Calculated properties

## (001)-oriented Ta2AlO6 surface in P42/mnm, thickness t = 4.5 Å
r2SCAN+SOC results
remark: doubtful: it includes the strain energy of another functional's geometry
specific surface energy: 2.9 J/m2

## (001)-oriented Mg2Zr2Zn surface in I4/mmm, thickness t = 10.3 Å
GGA-PBEsol results
work function: 3.0 eV

## (11-20)-oriented LiAuC2 surface in P-6m2, thickness t = 16.9 Å
TASK results
valence band maximum below the vacuum level: 6.0 eV

## Ta8Mo in I4/mmm, neutral N interstitial, 27-atom cell, from the pure elements
r²SCAN results
remark: doubtful
ΔEf: -2.8 eV

## Y3RhPd2InSn2 in Amm2
HSE results
theoretical Eg: 0.0 eV

## MgSnPAs in I212121, tin-site bismuth (Bi_Sn), site fraction 1/8
GGA-PBEsol results
substitutional energy: 1.2 eV

## La3Co3Sb in P63/m
HSE results
remark: doubtful: the cells may be in different spin or electronic states, so their differences needn't come from the stated change
mean density of states in a window of roughly ±0.4 eV centred on EF: 0.423 states/eV per atom
spin polarization around the Fermi energy: -28.88 %
highest spin magnetic moment among all atomic sites: 2.005 μ_B

## VMoF6 in R-3, neutral V vacancy, 32-atom cell
GGA-PBEsol results
total spin magnetic moment of the cell: 15 μ_B
highest spin magnetic moment among all atomic sites: 1.879 μ_B

## Ba6Au3SbAs2 in Immm
GGA-PBEsol results
ΔHf: -0.9 eV/atom

## (001)-oriented Ba2ScO4 surface in I4/mmm, thickness t = 13.2 Å
OFR2 results
mean density of states in a window of roughly ±0.2 eV centred on EF: 1.239 states/eV per atom

## Ta3Mo2Rh in P4/mmm
MACE-MPA-0 (machine-learned potential) results
ΔHf: -0.3 eV/atom

## HfMoCr4 in F-43m, neutral Mo vacancy, 24-atom cell
HSE results
mean density of states in a window of roughly ±0.4 eV centred on EF: 0.547 states/eV per atom